Calculated properties

According to GGA-PBEsol, a (1 0 1)-oriented Ir4Cu surface (#87) (9.6 Å thick film) has a density of states within about 0.2 eV of the Fermi level of 1.000 states/eV per atom. At the v2-sregTM level, Zr3Ti2NbN6 (#156) shows a density of states within about 0.4 eV of the Fermi level of 0.394 states/eV per atom.